{"formula": "MnRuFeAl", "sg": "R3m", "xc": "HISS", "density of states within about 0.4 eV of the Fermi level [states/eV per atom]": 0.269, "spin polarisation near the Fermi level [%]": -10.95, "largest spin moment on one atom [μB]": 3.983}
{"formula": "tetragonal SrMg₂Rh₂", "sg": "P4/mbm, No. 127", "xc": "r2SCAN", "formation energy [eV per atom]": -0.30}
{"formula": "germanium-III", "case": "Co on a lattice site (site 1 of 2), 1 of 48 replaced", "xc": "PET-OMat-S (machine-learned potential)", "substitution energy [eV]": 1.57}
{"formula": "monoclinic ZrPS", "sg": "C2/m, No. 12", "case": "neutral native Zr interstitial, calculated in a cell of 30 atoms", "xc": "LDA", "density of states within about 0.4 eV of the Fermi level [states/eV per atom]": 0.234}
{"formula": "Pd6CuAs", "sg": "C2/m", "case": "Zn substituting for Cu, 1 in 4", "xc": "r2SCAN", "substitution energy [eV]": -0.74}
{"formula": "Mo3ReS6Te2", "sg": "P1", "case": "Cl substituting for S (site 6 of 6), 1 in 12", "xc": "r2SCAN+D3(BJ)", "lattice constant a [Å]": 3.234, "lattice constant b [Å]": 5.642, "lattice constant c [Å]": 13.47, "mean distance from the doped site to its 3 nearest neighbours [Å]": 2.515, "change in volume per atom [%]": 0.583}
{"formula": "trigonal ordered NaNbSe₁.₅S₀.₅", "sg": "P3m1, No. 156", "case": "neutral native S interstitial, 32-atom cell, μi = μi(pure element)", "xc": "SevenNet-l3i5 (machine-learned potential)", "formation energy [eV]": 1.04}
{"formula": "hexagonal MgZnIn", "sg": "P6̄m2, No. 187", "xc": "r2SCAN+SOC", "formation energy [eV per atom]": -0.03}